(101) face of alpha-cristobalite SiO₂ carrying 4.9 hydroxyls per square nanometre as single silanols, Si atom (in C5H13O2Si; bonded to 2 O and C, and to O of the surface) of the adsorbed product of the step O-H* + Si(nPr)(OMe)3 → O-Si(nPr)(OMe)2* + MeOH, 0.61 nm⁻² coverage
functional: HSE06 ΔSCF on r2SCAN+rVV10 geometries
remark: its lab check passed, but had no case like this; the product may have lower forms
Si 2p3/2 core-level binding energy (CLBE, from the surface's pre-adsorption vacuum level, aligned to one measured peak): 107.99 eV
Si 2p3/2 core-level shift with respect to the substrate line: -0.70 eV

a-Al₂O₃/a-InGaZn₄O₇ stack, O atom (bonded to 1 H at 0.96 Å and 2 Al at 1.79 to 1.81 Å; bonded to the added H; 4.3 Å into the amorphous Al2O3 from the interface) at an O vacancy with added 2 H (charge +2; 1.4 Å into the amorphous Al2O3 from the interface) in a stack
functional: PBEsol ΔSCF on HSE06 geometries
remark: atoms' shifts narrowly missed their lab check; one small model of the interface; includes a wider rearrangement of the stack; includes this model's interface dipole
O 1s core-level shift with respect to the mean binding energy in the interior of a-InGaZn₄O₇ without the defect: 2.20 eV
ΔE_init(O 1s) relative to the mean binding energy inside defect-free a-InGaZn₄O₇: 0.27 eV
screening contribution to the O 1s binding-energy shift with respect to the average inside the a-InGaZn₄O₇ without the defect: 1.93 eV